When PtNi2Al3 intermetallic [P4/mmm, no. 123] is calculated with DFT (LDA), the average DOS within approximately ±0.4 eV of the Fermi level is 0.402 states/eV per atom.